Task: estimate the DFT (LDA) result for Mg/Ti co-substituted AlN in the layered hexagonal phase, kept flat, with cation-site fractions of 16.7% and 16.7%, respectively (-3% biaxial strain relative to the wurtzite phase's (0001) plane, one Al32Mg8Ti8N48 SQS cell) (remark: not checked against measurements).
Answer: ΔE vs. wurtzite film 464.9 meV per formula unit

Q: What does HSE06//r²SCAN+rVV10 give for the reaction HF(g) → HF(surface, split or whole) on fluorinated bixbyite Y2O3(111), with 3.1 bridging F per nm², after adsorbing 1.0 HF per nm² (1.94 nm² cell) (remark: not checked against measurements)?
A: The average reaction energy from zero to this coverage is -2.20 eV and the mean energy change of the reaction on going from 0.5 nm⁻² to this coverage is -2.32 eV.

Task: estimate the HSE06 on r²SCAN geometries result for GaSb (F-43m) with a substitutional beryllium concentration of 1.1×10²¹ cm⁻³ (6.25% of the gallium sublattice) (ordered neutral dopants, r2SCAN+rVV10 lattice parameters of the pristine host, spin-orbit coupling neglected) (remark: not checked against measurements).
Answer: free-hole-to-acceptor ratio p/N_A 1 and computed intrinsic band gap of the host material 0.838 eV

Task: estimate the optB88-vdW//rev-vdW-DF2 result for BH2 adsorbed on Ir(211) precovered with 14.6 F per nm² (1.09 nm² cell) (remark: the same calculation in rev-vdW-DF2 missed its lab check on clean surfaces; the layer rearranges into a higher form than its reference, and a lower one may exist; the layer has a lower arrangement that the search missed).
Answer: E_form using BH3 gas and H2 gas as references -1.60 eV